{"compound": "C11H20N2Se3", "space_group": "P1", "method": "rVV10", "remark": "doubtful", "CBM effective mass [m0]": 3.52}
{"compound": "Al2TeS4", "space_group": "C2/m", "method": "HSE06+D3", "CBM effective mass [m0]": 0.42}
{"compound": "Sn2PbCaO6", "space_group": "Fm-3m", "method": "PBEsol", "CBM effective mass [m0]": 0.23}
{"compound": "AgLiSc2S4", "space_group": "Ima2", "method": "PBEsol", "CBM effective mass [m0]": 0.64}
{"compound": "BaCa3S4", "space_group": "Cmmm", "method": "PBEsol", "remark": "doubtful", "CBM effective mass [m0]": 0.42}
{"compound": "RaSr4O5", "space_group": "C2/m", "method": "r2SCAN", "remark": "doubtful", "CBM effective mass [m0]": 0.51}
{"compound": "AgK2F3", "space_group": "P-3m1", "method": "LDA", "CBM effective mass [m0]": 0.64}
{"compound": "I2Br", "space_group": "C2", "system": "+1% [100] uniaxial strain, lateral dimensions fixed", "method": "SOGGA", "CBM effective mass [m0]": 0.72}
{"compound": "Sc3GaAl4N8", "space_group": "Cm", "system": "+2% biaxial strain in the (010) plane", "method": "MS-B86bl", "CBM effective mass [m0]": 0.33}
{"compound": "WBi2O6", "space_group": "Aea2", "system": "under biaxial strain of -4.5% in the (001) plane, other dimensions fixed", "method": "HSE06", "remark": "doubtful", "CBM effective mass [m0]": 1.53}
{"compound": "C16H11N3", "space_group": "P-1", "system": "under 2 GPa", "method": "r2SCAN+D3(BJ)", "remark": "doubtful", "CBM effective mass [m0]": 4.46}
{"compound": "C4H9Cl2F3O3PTeSb", "space_group": "P2_1/c", "method": "HISS+SOC", "CBM effective mass [m0]": 1.31}